Calculated properties

[RPBE//r²SCAN+rVV10] bare InP(110) surface, neutral S atom on P's site, A = 1.47 nm² per surface cell (remark: r2SCAN+rVV10 missed its lab check; may include the trapping of the dopant's carrier): segregation energy from the sixth atomic layer to the top atomic layer (negative if favourable) = -0.78 eV, segregation energy from the sixth atomic layer to the second atomic layer (negative if favourable) = -0.39 eV, segregation energy from the sixth atomic layer to the third atomic layer (negative if favourable) = -0.20 eV, segregation energy from the sixth atomic layer to the fourth atomic layer (negative if favourable) = -0.15 eV
[DD-r²SCAN] zinc-blende ZnSe in F-43m, vacancy of Zn next to a vacancy of Zn, in its lowest form at each charge (remark: not checked against measurements): lowest principal value of the elastic dipole (positive if it expands the crystal) (charge -2, Fermi level at the valence band top) = -10.8 eV, middle principal value of the elastic dipole (positive if it expands the crystal) (charge -2, Fermi level at the valence band top) = -3.9 eV, highest principal value of the elastic dipole (positive if it expands the crystal) (charge -2, Fermi level at the valence band top) = -2.8 eV
[RPBE] Ti diffusion along the coincidence interface of Ir(111) with N-terminated TiN(111), matched at 16:13 surface cells, rotated by 13.9°, TiN strained by 0.8% and 0.8% (remark: the same calculation in r2SCAN missed its lab check; an idealized interface): energy of the substitutional Ti above the most stable state of Ti there = 0.54 eV, energy of the Ti interstitial or interstitialcy above the most stable state of Ti there = 0.00 eV
[HISS] N vacancy with 2 F atoms added near the interface between Si3N4 and the polar faces of Al0.25Ga0.75N, 1.2 Å on the a-Si3N4 side of interface 1, Al0.25Ga0.75N(0001) metal face (remark: one site in one model; not checked against measurements): passivation reaction energy (negative if exothermic) exchanging atoms with F2 molecules (Fermi level at mid-gap of Al0.25Ga0.75N) = -9.17 eV, passivation reaction energy (negative if exothermic) from 2 HF, releasing H2 (Fermi level at mid-gap of Al0.25Ga0.75N) = -3.08 eV
[PBEsol on HSE06 geometries] α-Al2O3 in R-3c, Mg on Al's site next to interstitial Cu, charge +1, spin 1/2, about C1 symmetry, nucleus: O with 4 Al at 1.93 to 2.07 Å and 1 Cu at 1.95 Å, 1.95 Å from the atom with the most spin: isotropic ¹⁷O hyperfine coupling a = -29.1 MHz, axial ¹⁷O hyperfine coupling b (A∥ = a + 2b) = -17.7 MHz, quadrupole coupling eQVzz/h of ¹⁷O = 2.46 MHz, net spin on the atom (in its Voronoi cell) = 0.101 electrons
[PW6B95-D3(BJ) on a saddle from the learned potential OrbMol-v2] gas-phase oxidative addition TaHCp2 + SiH4 → TaH2(SiH3)Cp2 (remark: not checked against measurements; DFT didn't confirm this saddle; strong spin-orbit coupling is left out): transition-state electronic energy relative to the separated reactants (triplet path, step 2 of 2) = 72.4 kJ/mol
[r²SCAN on r²SCAN+rVV10 geometries] clean Ge(100)-p(2×2) surface with asymmetric dimers, Sn atom (bonded to 4 N) of intact adsorbed Sn(NMe2)4, adsorption density 0.78 nm⁻² (remark: at best metastable, as a reacted form is lower): Bader charge of Sn (ground state) = 1.87 e
[r2SCAN meta-GGA] zincblende AlN with 16.7% Fe cation substitution, fully relaxed Al40Fe8N48 supercell, one special quasi-random structure (remark: the same calculation in HSE06 missed its lab check; an electronic state is unsure): calculated band gap (counting any defect levels) = 0.71 eV
[r²SCAN molecular dynamics] TiN(111), with a full layer of NH in the places of the next N, one impact of a neutral 25 eV Ar atom, incident along the normal, on a line that passes 1.44 Å from H 1.0 Å above the top and 1.54 Å from H 1.0 Å above the top, slab at 0 K, depths below the host's highest atom, negative above it (remark: one trajectory, not a mean): distance from the projectile to its nearest atom (at 65.3 fs) = 2.38 Å, distance from the projectile to its nearest atom (at 107.3 fs) = 2.70 Å, distance from the projectile to its nearest atom (at 123.8 fs) = 2.61 Å, distance from the projectile to its nearest atom (at 138.8 fs) = 2.45 Å, distance from the projectile to its nearest atom (at 168.3 fs) = 3.16 Å
[RPBE on rescaled r²SCAN geometries] an extra S atom in amorphous TaN, in one cell, at the most stable site, with nearby atoms Ta 2.45, Ta 2.50, Ta 2.55, Ta 2.61, N 2.67, Ta 2.69, N 2.73, Ta 3.06 Å away, without zero-point energy (remark: not checked against measurements; a most stable site has a host atom moved to another place, and a lower one may have been missed; a learned potential made the glass): solution energy at the most stable site (per atom, from triplet S2 gas) = -1.42 eV
[r²SCAN+rVV10//rev-vdW-DF2] Al(Me-amd)Cl adsorbed on Al-terminated NiAl(100), Me-amd: N,N'-dimethylacetamidinate (remark: the same calculation in rev-vdW-DF2 missed its lab check): formation energy (against Al(s), CH4(g), NH3(g), HCl(g) and H2(g)) = -0.23 eV
[ωB97M-V/C-PCM//B3LYP-D4] acid hydrolysis of the Sn–N bond by aqueous H3O⁺ in the SnF3-NHSn(OH)3 cluster model of an oxidized tin nitride surface, explicit solvation by 3 extra waters, 1 molar etchant, hydrolytic mechanism (remark: this method missed its lab check; the change with temperature is unreliable; the metal has fewer neighbors than in many solids, so may react far more easily than its film; the metal may hold too few waters; ωB97M-V's barriers on metals are below measured ones; forms with a further bridge, which can be much lower, were left out): log10 of the Eyring rate per bond in s⁻¹ (80 °C, 1 mol/L of etchant) = -1.5, log10 of the Eyring rate per bond in s⁻¹ (160 °C, 1 mol/L of etchant) = 1.2